## Pd5SnP (P4/mmm), r2SCAN structure
r2SCAN results
mean Fermi velocity: 6.20 ×10⁵ m/s

## amorphous InGaZnO₄ surface with OH at an areal density of 6.9 nm⁻², C atom (in C2H5; bonded to 2 H and C, and to Ga of the surface) of reacted AlEt3 (split into C4H10Al (on O) and C2H5 (on Ga)), coverage 0.86 × 10¹⁴ cm⁻²
PBEsol ΔSCF on r2SCAN+rVV10 geometries results
remark: its lab check passed, but had no case like this; one small patch, and a learned potential made the glass; the surface is metastable, as it has a lower form; other products may be lower
core-level C 1s binding energy (from the vacuum level of the adsorbate-free surface, calibrated to one measured line): 288.88 eV

## clean Ru(0001), reaction MoCl5 → MoCl4* + Cl* at a full inhibitor layer of ethanol (bound by EtOH → C2H5O* + ½ H2; 5.7 per nm²), less one molecule per cell,, 1.57 nm² of surface per supercell
optB88-vdW//r2SCAN+rVV10 results
remark: not checked against measurements; an unconfirmed saddle; the inhibitors move aside, over an unknown barrier
transition-state energy (relative to the separated reactants): -3.71 eV
activation barrier (from the adsorbed state): 0.54 eV
shift of the transition-state energy by the inhibitor (inhibited less uninhibited surface, each at its best site): 1.25 eV

## amorphous mixed oxide of indium, gallium and zinc in the atomic proportions 1:4:1, O atom (bonded to 3 Ga; 3.96 Å from the defect) at an O vacancy (charge 0; the missing O was bonded to 1 In and 2 Ga; nearest metals Ga at 1.3 Å, Ga at 1.7 Å, In at 2.5 Å, Ga at 3.1 Å and Ga at 3.4 Å)
LAK on r2SCAN geometries results
remark: such values missed their lab check; a learned potential made the glass
quadrupole coupling C_Q of ¹⁷O: 4.68 MHz

## the gas-phase reaction YI2 → YI + I
a collision-limit estimate on CCSD(T)//PBE0-D3(BJ) results
remark: not checked against measurements
log10 of an upper bound on the high-pressure rate constant in s⁻¹ (200 °C): -21.9
log10 of an upper bound on the high-pressure rate constant in s⁻¹ (300 °C): -15.5
log10 of an upper bound on the high-pressure rate constant in s⁻¹ (400 °C): -10.9

## OH/H-terminated Si(100)-(2×1) (one of each per dimer, all OH on the same side of the dimer row), reacted MeCHO (inserted into a surface Si-Si bond), coverage 0.85 × 10¹⁴ cm⁻²
r2SCAN on r2SCAN+rVV10 geometries results
remark: other products may be lower
shift of the vacuum level by the adsorbate (relative to the adsorbate-free surface): -0.16 eV

## SiH3(NMe2) adsorbed on α-quartz SiO2(0001) with 9.7 geminal silanols per nm², non-dissociative adsorption, θ = 0.70 nm⁻²
RPBE-D3//r2SCAN+rVV10 results
remark: the same calculation in r2SCAN+rVV10 missed its lab check
adsorption energy (negative if bound): -0.50 eV

## β-trisilicon tetranitride, Feᵢ center, charge +2, spin 2, about Ci symmetry, nucleus: Si with 4 N at 1.70 to 1.77 Å, 2.83 Å from the atom with the most spin, mean of 2 alike, the lower in isotropic coupling's size of 2 such
DD-PBE0 on HSE06 geometries results
remark: the isotropic part lacks core polarization
isotropic ²⁹Si hyperfine coupling a: 0.20 MHz
axial ²⁹Si hyperfine coupling b (A∥ = a + 2b): -0.64 MHz

## hydroxylated monoclinic HfO₂ (-111) facet with 2.3 terminal OH and 2.3 μ-OH groups per nm², C atom (in C13H17HfO; bonded to H, 2 C and Hf; one of 8 alike) of the adsorbed product of the step O-H* + Hf(MeCp)2Me(OMe) → O-Hf(MeCp)2(OMe)* + CH4, coverage 0.76 × 10¹⁴ cm⁻²
PBEsol ΔSCF on r2SCAN+rVV10 geometries results
remark: its lab check passed, but had no case like this; the product may have lower forms
core-level C 1s binding energy (from the vacuum level of the adsorbate-free surface, calibrated to one measured line): 289.75 eV

## electron-impact ion-pair formation from gas-phase Nb(NH₂)₄ yielding Nb(NH₂)₃⁺ and NH₂⁻
r2SCAN-D4//ωB97X-D3(BJ) results
remark: not checked against measurements
thermochemical threshold energy at 0 K: 8.91 eV

## N₂_ad → 2 N_ad on Cu(111)
RPBE//rev-vdW-DF2 results
activation barrier from the adsorbed reactant: 4.53 eV
energy of the transition state relative to the gas-phase reactant: 4.59 eV

## wurtzite AlN alloyed with Sc at 20.8% of the cation sites, 0 GPa, Al₃₈Sc₁₀N₄₈ quasirandom supercell, single configuration
r2SCAN results
static permittivity perpendicular to c (at fixed strain): 8.87
static permittivity along c (at fixed strain): 11.37

## the reaction Ta((CH3)3CN)(N(CH3)2)3(g) + 6 Al(C2H5)3(g) → Al3Ta(s) + 3 Al(N(CH3)2)(C2H5)2(g) + (CH3)3CNH2(g) + 12 C2H4(g) + 5 H2(g)
rev-vdW-DF2 results
remark: this method missed its lab check, putting depositions too far uphill
electronic reaction energy: 8.79 eV
reaction free energy with each gas at 1 bar (200 °C): -1.18 eV
reaction free energy with each gas at 1 bar (300 °C): -2.96 eV
reaction free energy with each gas at 1 bar (400 °C): -4.72 eV

## dizirconium silicide (I4/mcm, No. 140), off-center substitutional Cl at the Zr site
PBEsol results
remark: not checked against measurements
formation energy relative to that of Cl's most stable site (extreme Zr-rich limit, where a native defect costs no energy): 5.04 eV
formation energy relative to that of Cl's most stable site (extreme Si-rich limit, where a native defect costs no energy): 0.00 eV
formation energy relative to that of Cl's most stable site (chemical potentials midway between their two extremes): 2.28 eV

## [Si(C₂H₄NO₂)(OH)₅]²⁻(aq) + C₂H₅NO₂(aq) ⇌ [Si(C₂H₄NO₂)₂(OH)₄]²⁻(aq) + H₂O, ligand, in any protonation state: glycinate
ωB97M-V/SMD//B3LYP-D4 with no outer waters results
remark: not checked against measurements, and ωB97M-V/SMD's mean absolute error on binding constants is 8.1 log units
log10 of the equilibrium constant at 25 °C: 2.5
standard Gibbs energy of reaction at 25 °C: -14.2 kJ/mol

## rutile titania (P4₂/mnm, No. 136), Nᵢ center
DD-RSH-CAM results
distance from the N atom to its nearest neighbour, O (charge +3): 1.22 Å
distance from the N atom to its nearest neighbour, O (charge -1): 1.39 Å
distance from the N atom to its nearest neighbour, Ti (charge -3): 1.96 Å

## reaction of TiF₄ with SiH₂Cl₂ to form Ti(SiHCl₂)F₃ and HF in the gas phase
PBE0-D3(BJ)//ωB97X-D3(BJ) results
remark: not checked against measurements
reaction enthalpy at 298 K: 185.4 kJ/mol

## interstitial carbon near the 4H-SiC(1-100)/SiO₂ interface, 3.9 Å into the 4H-SiC from interface 1, bonded to 1 C + 2 Si at charge +2, bonded to 1 C + 3 Si at charge -2
HISS results
remark: one site in one model; shallow levels aren't counted
stable charge with the Fermi level at the VBM of 4H-SiC: 2 e
stable charge with the Fermi level at the CBM of 4H-SiC: -2 e

## 4H-SiC (P63mc), B on Si's site next to B on Si's site, 4H polytype, charge -1, spin 1/2, on the hexagonal site of Si and the hexagonal site of Si, about C1 symmetry, nucleus: Si with 4 C at 1.87 to 1.90 Å, 1.87 Å from the atom with the most spin, mean of 2 alike
r2SCAN on HSE06 geometries results
net spin on the atom (in its Voronoi cell): 0.008 electrons

## clean W(110), reaction Ru(acac)2(CO)2 → C12H13O6Ru* + H* (by C-H scission; Ru(acac)2(CO)2 = bis(acetylacetonato)dicarbonylruthenium), 1.48 nm² of surface per supercell
RPBE//r2SCAN+rVV10 results
remark: r2SCAN+rVV10 missed its lab check on barriers; a lower path may exist
transition-state energy (relative to the separated reactants): -0.33 eV

## MFM capacitor at 0 V (ferroelectric: tetragonal P4mm PbZr₀.₅Ti₀.₅O₃ (001), both electrodes: Pt (001)), 17 cation planes thick, ending in (Zr,Ti)O2, ordered alloy, fcc Pt strained to fit the film, abrupt single-domain model, at the interface that the polarization points away from
r2SCAN+rVV10 results
remark: not checked against measurements
areal density of contacts from the film's Ti to the electrode's Pt: 12.6 per nm²
shortest length of contacts from the film's Ti to the electrode's Pt: 3.15 Å
mean length of contacts from the film's Ti to the electrode's Pt: 3.15 Å

## reaction Rh(cod)(Cp)* → Rh(cyclo[CH2CH2CHCHCH2CHCHCH])(Cp)* + H* on Rh(111) precovered with 5.7 NH per nm², 1.57 nm² cell, cod: 1,5-cyclooctadiene
rev-vdW-DF2 results
remark: this method missed its lab check on clean surfaces' barriers
activation barrier from the adsorbed reactant: 1.35 eV
energy of the transition state relative to the gas-phase reactant: 0.31 eV

## amorphous In-Ga-Zn oxide (In:Ga:Zn = 2:1:2), O atom (bonded to 3 In and 1 Ga; 2.74 Å from the defect) at interstitial H (charge -1; as H on metal; nearest metals In at 1.8 Å, In at 2.0 Å, In at 3.0 Å, Ga at 3.0 Å and Zn at 3.2 Å)
r2SCAN results
remark: not checked against measurements; a learned potential made the glass; usually not the lowest form at this charge; without the cell's charged background, about 0.2 eV higher per unit of positive charge; with the core hole its sign may differ
initial-state O 1s binding-energy shift (relative to its element's mean in the defect-free film): -0.24 eV
initial-state O 1s binding-energy shift (relative to the same atom without the defect): -0.40 eV

## excess Cu atom in non-crystalline Zr₂Al₂O₇, Fermi level at the middle of the band gap
r2SCAN results
remark: not checked against measurements; a learned potential made the glass
most stable charge state: 1 e

## Ir(EtCp)(cod) adsorbed on Ir(111) precovered with 1.2 (EtCp) per nm², 1.61 nm² cell, cod: 1,5-cyclooctadiene
RPBE//rev-vdW-DF2 results
remark: the same calculation in rev-vdW-DF2 missed its lab check on clean surfaces; it binds differently on the clean surface
change in adsorption energy from the clean surface (positive if weaker): 0.60 eV

## tetragonal (P42/nmc) HfO2 with Si on 6.25% of the cation sites, clamped to the polar phase's (001) plane at +3% biaxial strain, in its own lowest orientation, one quasi-random Hf30Si2O64 cell
r2SCAN+rVV10 results
remark: not checked against measurements; the tetragonal cell is distorted, and is tetragonal only on average
mean optical permittivity: 4.51

## gas-phase dissociative electron attachment e⁻ + Ta(tBu)Cl4 → TaCl4 + tBu⁻
ωB97M-V//ωB97X-D3(BJ) results
remark: not checked against measurements
thermochemical threshold energy at 0 K: 1.98 eV

## gas-phase dissociation HfH(iPr)3 → HfH(iPr)2 + iPr
ωB97M-V//ωB97X-D3(BJ) results
remark: not checked against measurements
bond dissociation energy at 0 K: 3.25 eV

## crystalline Si₃Ge (P-4m2) with 2.5×10²⁰ cm⁻³ of Ga impurities at 2.08% Ge-site occupancy, ordered alloy, periodically repeated neutral dopants, lattice constants fixed at the undoped r2SCAN values, no SOC
r2SCAN results
remark: not checked against measurements
energy of the conduction valley at 0.33 of the way from Γ to Z relative to the band edge (undoped host): 0.189 eV
change on doping in the energy of the conduction valley at 0.33 of the way from Γ to Z relative to the band edge: -0.006 eV

## CO on Si-terminated RhSi(011) in the MnP structure, indexed with b < a < c
rev-vdW-DF2 results
shortest bond from adsorbate C to surface Rh: 2.01 Å
C-O bond length within the adsorbate: 1.17 Å

## amorphous In-Ga-Zn oxide (In:Ga:Zn = 5:1:6), Zn atom (bonded to 4 O; 3.42 Å from the defect) at an O vacancy holding two H (charge 0; as two H on metals; the missing O was bonded to 2 In and 1 Ga; nearest metals Ga at 1.8 Å, In at 2.1 Å, Zn at 3.0 Å, In at 3.2 Å and Zn at 3.4 Å)
r2SCAN results
remark: not checked against measurements; a learned potential made the glass; includes a lasting rearrangement of the glass; with the core hole its sign may differ
initial-state Zn 1s binding-energy shift (relative to its element's mean in the defect-free film): 0.17 eV
initial-state Zn 1s binding-energy shift (relative to the same atom without the defect): -0.15 eV

## bare NiAl(110) surface, intact adsorbed CH2, coverage 1.08 × 10¹⁴ cm⁻²
r2SCAN on r2SCAN+rVV10 geometries results
work function with the adsorbate: 4.57 eV